First-principles data

Task: estimate the SOGGA result for the (101̄1) surface plane of Ni-Au-Sn compound NiAu₄Sn₁₀ (space group R3̄m, no. 166) (7.9 Å film) (remark: doubtful: it includes the strain energy of another functional's geometry).
Answer: surface energy 0.69 J m⁻²